Computed values

- rhombohedral ordered Mg$_{0.5}$Hg$_{0.25}$Zn$_{0.25}$Te in R3m: DFT-PBEsol frequency of the lowest Γ-point optical mode (negative values denote imaginary frequencies) 20.59 cm⁻¹
- hexagonal indium lead antimonide (InPbSb) in P6$_3$mc: DFT (r2SCAN) D$_{calc}$ 7.725 g cm⁻³, average nearest-neighbor distance 3.068 Å, unit-cell parameter a 4.398 Å, lattice parameter c 11.39 Å, mean Pb-site bond distance (CN = 6) 3.248 Å